BLYP predicts that ScIn3Ga2N6 [Cm, #8] has a mean electron effective mass of 0.14 m_e.
GLLB-SC gives 3C-germanium carbide (+3% (001) biaxial strain, out-of-plane dimension fixed) a mean electron effective mass of 0.34 m_e.
LDA predicts that Pb5Se2Te3 [C2/m, #12] (under biaxial strain of -0.5% in the (001) plane) (remark: doubtful: the gap is so narrow that the bands may be inverted) has a mean electron effective mass of 0.11 m_e.
GGA-PBE predicts that ScInN2 [Cm, #8] has a mean electron effective mass of 0.26 m_e.
mBJ gives cubic PbZrO3 [Pm-3m] a mean electron effective mass of 0.35 m_e.
GGA-PBEsol predicts that cadmium metastannate [C2/m, #12] (under biaxial strain of -2.4% in the (100) plane) has a mean electron effective mass of 0.18 m_e.
r²SCAN predicts that Mg3GaAlO6 [R3m, #160] (+1.5% [0001] uniaxial strain) has a mean electron effective mass of 0.36 m_e.
GGA-PBE predicts that LiSbTe2 [R-3m] has a mean electron effective mass of 0.15 m_e.
GGA-PBEsol gives BaPbSn2O6 [Pmm2, #25] a mean electron effective mass of 0.23 m_e.
GGA-PBE gives Ba2CaHf3O9 [Amm2, #38] (under uniaxial strain of +2.4% in the [100] direction, other dimensions fixed) a mean electron effective mass of 0.56 m_e.
PW91 gives LuScSi2O7 [C2, #5] (under biaxial strain of +1.6% in the (010) plane) a mean electron effective mass of 2.38 m_e.
PBE+D3(BJ) gives Bi2Te2ClI [P3m1, #156] a mean electron effective mass of 0.22 m_e.
r2SCAN+rVV10 gives Ga2SeS [P-6m2, #187] (under biaxial strain of -3.6% in the (0001) plane) (remark: doubtful: two programs disagree under rev-vdW-DF2) a mean electron effective mass of 0.45 m_e.
LDA gives Al3As2Sb [Imm2, #44] (shear strain of +3.38% between the [100] and [001] directions) (remark: doubtful) a mean electron effective mass of 0.33 m_e.
GGA-PBE gives HYO2 [Pnma, #62] a mean electron effective mass of 0.50 m_e.
GGA-PBEsol gives InAl4Sb5 [R3m, #160] (under 2 GPa pressure) (remark: doubtful: two programs disagree under PBEsol) a mean electron effective mass of 0.33 m_e.
GGA-PBEsol gives Lu2ScAlO6 [P-6m2, #187] a mean electron effective mass of 0.85 m_e.
r2SCAN+SOC gives KBiO2 [R-3m, #166] a mean electron effective mass of 0.37 m_e.
PBEsol+D3(BJ) gives In2SeS [P-3m1, #164] (under biaxial strain of -0.5% in the (0001) plane) a mean electron effective mass of 0.09 m_e.
PBE+SOC predicts that Li2AsPS6 [Cm] has a mean electron effective mass of 2.50 m_e.
r²SCAN predicts that Sb2Ga2PAs3 [Pm, #6] (remark: doubtful) has a mean electron effective mass of 0.78 m_e.
GGA-PBEsol predicts that CsSr2AsI2 [P-6m2] has a mean electron effective mass of 0.26 m_e.
AM05 predicts that Li4AsH [I41/a] (-1.5% uniaxial strain along [001]) has a mean electron effective mass of 0.31 m_e.
GGA-PBEsol predicts that MgZnSiO4 [I212121, #24] has a mean electron effective mass of 0.37 m_e.
GGA-PBE gives BaAu2O4 [I41/a, #88] a mean electron effective mass of 2.05 m_e.
GGA-PBE predicts that WMoO6 [P4/nmm, #129] (under 10 GPa pressure) (remark: doubtful: the gap is so narrow that the bands may be inverted) has a mean electron effective mass of 0.23 m_e.
mBJ predicts that GaAl2As3 [Imm2, #44] (-1.2% [100] uniaxial strain) (remark: doubtful) has a mean electron effective mass of 0.38 m_e.
GFN1-xTB (tight binding) gives Zr2SnPtS8 [C2/m, #12] (under biaxial strain of -1.2% in the (100) plane) (remark: doubtful: the gap is so narrow that the bands may be inverted) a mean electron effective mass of 0.47 m_e.
GGA-PBEsol gives In2GaAlO6 [R3, #146] (under biaxial strain of +1% in the (11-20) plane) a mean electron effective mass of 0.22 m_e.
MS2 gives a 2D slab of W2Mo2S5Se3 (+2.4% in-plane uniaxial strain perpendicular to the shortest lattice vector) a mean electron effective mass of 0.38 m_e.
PBE+D3(BJ) predicts that AlB7N8 [Fmm2] has a mean electron effective mass of 0.93 m_e.
GGA-PBE gives BaSnN2C2S2Cl2 [Pm, #6] (under biaxial strain of +1.6% in the (001) plane) a mean electron effective mass of 0.88 m_e.